[PBE+D3(BJ)] SnVSe₂S₂ [Pm], superlattice with 1/1 periodicity: volume = 21.3 Å³/atom
[PBEsol] LiMg [P-6m2], 1 + 1 superlattice (remark: doubtful): volume = 21.0 Å³/atom